{"compound": "Sr2Ge3O8", "space_group": "C2/m", "method": "r²SCANh", "volume per atom [Å^3/atom]": 12.5}
{"compound": "Cu2ZnSnTe2Se2 (100)", "space_group": "C2", "method": "r²SCAN+rVV10", "IP [eV]": 4.85}